{"formula": "(10-14) MnCl2 surface", "case": "reaction Mn(NMe2)* + Cl* → Mn vacancy + MnCl(NMe2)(g) at a top Mn atom (originally bonded to 5 Cl), 1.58 nm^2 surface supercell", "xc": "HSE06-D3(BJ)//r²SCAN+rVV10", "remark": "not checked against measurements", "E_des of the etch product [eV]": 3.32}
{"formula": "non-crystalline ZrF4", "case": "reaction Zr(NMe2)* + 3 F* → Zr vacancy + ZrF3(NMe2)(g) at a top Zr atom (originally bonded to 6 F), 1.39 nm^2 surface supercell", "xc": "rev-vdW-DF2//r²SCAN+rVV10", "remark": "not checked against measurements; one site of one small amorphous model", "E_des of the etch product [eV]": 2.76}